Calculated properties

r2SCAN+rVV10 predicts that the (11-20) surface of Zr2Pd3NiAl2 (space group P3m1) (4.2 Å film) has a work function of 4.40 eV.

hybrid DFT (HSE06) predicts that ScLa4Mg3 (110) (space group P4/mmm) (5.5 Å film) (remark: doubtful: the cells may differ in a second way, such as a distortion that only some of them made, so their differences needn't come from the stated change) has a work function of 2.82 eV.